Calculated properties

Q: What does r2SCAN+rVV10 give for a loss peak (mostly the O-H stretch of weakly hydrogen-bonded OH bonded to Si; the lower in wavenumber of 2 such) in the infrared difference spectrum (after less before, reacting groups only, field normal to the surface, 20 cm-1 line width) of the step O-H* + SiMe3(NC4H8) → O-SiMe2(NC4H8)* + CH4 on α-cristobalite SiO2(101) with 4.9 single silanols per nm² (1.6 nm² cell) (remark: not checked against measurements; the product may have lower forms)?
A: The infrared (IR) absorption intensity lost per simulation cell, as for one line of the same height is 33 km/mol.

Q: What does HSE06 ΔSCF on r2SCAN geometries give for the Y–S complex (Y_Hf–S_O) in monoclinic hafnium oxide (P21/c, monoclinic) (charge -1, on the O site with 3 Hf at 2.04 to 2.14 Å, atom: Y with 6 O at 2.16 to 2.36 Å and 1 S at 2.67 Å, part of the defect) (remark: such values missed their lab check, which had only other elements)?
A: The Y 3d core-level shift with respect to Y_Hf in the -1 charge state is 0.09 eV.